Calculations on nitrogen incorporated on the oxygen sublattice (site 1 of 2) in SiCO$_{4}$ [C222$_{1}$] (doped with 6.25% nitrogen) with DFT (PBE) yield a net spin moment of the cell of 1 μB and a largest spin moment on one atom of 0.553 μB.
With DFT (PBEsol), we obtain for nitrogen incorporated on the oxygen sublattice (4-fold site) in M'-yttrium tantalate [P2/c] (doped with 12.5% nitrogen) a net spin moment of the cell of 1 μB and a largest spin moment on one atom of 0.428 μB.
Calculations on Co$_{5}$AgPd [P2$_{1}$/m] with DFT (LDA) (remark: doubtful: it includes the strain energy of another functional's geometry) yield an energy of mixing from Co5Pd2 and Co5Ag2 in the R-3m structure of 7.345 meV/atom.
Calculations on Se substituting for As (site 1 of 2) in B3As2Sb [P3m1] (1 in 8) with DFT (r2SCAN) yield a lattice constant a of 3.519 Å, a lattice constant c of 8.557 Å, a mean distance from the doped site to its 4 nearest neighbours of 2.196 Å and a change in volume per atom of 0.659 %.
Calculations on wurtzite boron nitride with r²SCAN+D3(BJ) yield a calculated widest gap near the Fermi level of 5.728 eV and a calculated gap between filled and empty levels of 5.728 eV. As measured, BN (hexagonal, P63/mmc) has a band gap of 6.5 eV (approximate).
With DFT (r2SCAN), we obtain for the ordered Cd$_{0.4}$Zn$_{0.6}$S$_{0.8}$Se$_{0.2}$(11-20) surface [R3m] (7.9 Å thick film) an ionization energy of 6.21 eV.
Calculations on hafnium incorporated on the tantalum sublattice (next to 8 Ta) in Ta$_{2}$W [P4/mmm] (1/16 substitution) with DFT (r2SCAN) yield a density of states within about 0.4 eV of the Fermi level of 0.896 states/eV per atom.
With DFT (PBE), we obtain for antimony incorporated on the silicon sublattice (next to 2 Mo, 6 Si, 3 Ti and 1 W) in ordered TiW$_{0.5}$Mo$_{0.5}$Si$_{2}$ [Pmm2] (doped with 6.25% antimony) a density of states within about 0.4 eV of the Fermi level of 0.497 states/eV per atom.
With DFT (PBEsol), we obtain for MgY$_{2}$Sb$_{2}$ [P4/mbm] a volume of 25.9 Å³/atom.
Calculations on ordered LiTa$_{0.5}$Nb$_{0.5}$O$_{3}$ [R3] with PBE0 yield a calculated widest gap near the Fermi level of 5.681 eV and a calculated gap between filled and empty levels of 5.681 eV.
With DFT (PBE), we obtain for the SnPbSi$_{3}$CGe$_{4}$(010) surface [Cm] (7.8 Å thick film) a density of states within about 0.2 eV of the Fermi level of 0.303 states/eV per atom.
Calculations on the TaRu$_{2}$Al(110) surface [P4/mmm] (4.4 Å thick film) with DFT (r2SCAN) (remark: doubtful: it includes the strain energy of another functional's geometry) yield a surface energy of 2.57 J/m2.
With PET-OMat-S (machine-learned potential), we obtain for the LaPd$_{2}$Ge$_{2}$(100) surface [I4/mmm] (4.3 Å thick film) a surface energy of 0.98 J/m2.
Calculations on the LaHg$_{2}$(11-20) surface [P6/mmm] (12.5 Å thick film) with revPBE (remark: doubtful: it includes the strain energy of another functional's geometry) yield a surface energy of 0.60 J/m2.
Calculations on the (010) surface of LaBa2TaO6 [C2/m] (12.1 Å film) with PW91 yield an ionization energy of 4.70 eV.
With DFT (r2SCAN), we obtain for the ScNbB$_{2}$(100) surface [Pmn2$_{1}$] (6.3 Å thick film) a density of states within about 0.2 eV of the Fermi level of 0.396 states/eV per atom.
With DFT (r2SCAN), we obtain for the Th$_{2}$Ga(101) surface [I4/mcm] (9.1 Å thick film) a mean distance to the nearest neighbour of 3.050 Å, a distance between the film's outermost nuclei of 7.421 Å and a shortest distance between two atoms of 2.894 Å.
Calculations on zirconium nitride (ZrN) [P6$_{3}$/mmc] with DFT (PBE) yield a density of states within about 0.2 eV of the Fermi level of 0.362 states/eV per atom.
Calculations on Ca$_{3}$NP [Pm-3m] with DFT (PBE) yield a shear modulus (Hill average) of 53.77 GPa, a Young's modulus (Hill average) of 125.6 GPa, an elastic constant C11 of 147.0 GPa, an elastic constant C12 of 21.00 GPa, an elastic constant C44 of 48.36 GPa and a Poisson's ratio (Hill average) of 0.168.
With SevenNet-0 (machine-learned potential), we obtain for AlIn3BP5 [Cm] a transverse speed of sound in a polycrystal of 2.506 km/s and an elastic Debye temperature of 301.0 K.
Calculations on the ordered CdS$_{0.4}$Se$_{0.4}$Te$_{0.2}$(100) surface [I-4m2] (8.6 Å thick film) with HSEsol yield a calculated band gap of 1.93 eV.
Calculations on Pb$_{3}$Ti$_{2}$SnO$_{9}$ [P4mm] with DFT (r2SCAN) yield a lattice constant a of 3.961 Å and a lattice constant c of 12.44 Å.
Calculations on the L12 PtAu$_{3}$(111) surface (7.0 Å thick film) with DFT (PBEsol) yield a mean distance to the nearest neighbour of 2.826 Å, a distance between the film's outermost nuclei of 4.733 Å and a shortest distance between two atoms of 2.795 Å.
Calculations on Sn substituting for Ga (next to 4 P) in Ga2Al3NP4 [Cm] (1 in 6) with DFT (PBEsol) yield a calculated widest gap near the Fermi level of 1.017 eV and a calculated gap between filled and empty levels of 0.000 eV.